* initially bare TiN(100), after adsorbing 11.2 I per nm², 0.71 nm² cell: r2SCAN+rVV10 (remark: a rebuilt layer, which a real surface needn't reach) avg. Bader partial charge, added I on 1 Ti -0.38 e, average I-Ti distance for added I with 1 bonded Ti neighbors 2.615 Å
* bare Si(001) slab with the (2×1) reconstruction, band of the bend of SnH bonded to three Si (2 modes per cell) at the reacting site after the step AsH3(g) → AsH2* + H* (at the two atoms of one dimer (bare Si and bare Sn)), 2.4 nm² cell: PBEsol (remark: not checked against measurements; the product may have lower forms; rough, from few k-points) IR band intensity per simulation cell (sum over both field directions parallel to the surface) 780 km/mol
* rock-salt ZrN (Fm-3m), Sn on Zr's site next to a vacancy of Zr, in the lowest form on its migration path: RPBE (remark: a rival form or path lies close; not checked against measurements) lowest eigenvalue of the elastic dipole tensor (positive for lattice expansion) 0.0 eV, median of the three elastic dipole tensor eigenvalues (positive when the crystal tends to expand) 0.4 eV, largest principal value of the elastic dipole tensor (positive for lattice expansion) 0.4 eV
* BN (F-43m), Si on B's site next to a vacancy of B, charge 0, spin 1, about Cs symmetry, nucleus: B with 4 N at 1.51 to 1.58 Å, 4.1 Å from the atom with the most spin, mean of 2 alike: HSE06 (remark: in a test radical the isotropic part was over 25% off the all-electron value) a<sub>iso</sub>(¹¹B) -6.49 MHz, ¹¹B anisotropic hyperfine constant b (A∥ = a + 2b) 1.26 MHz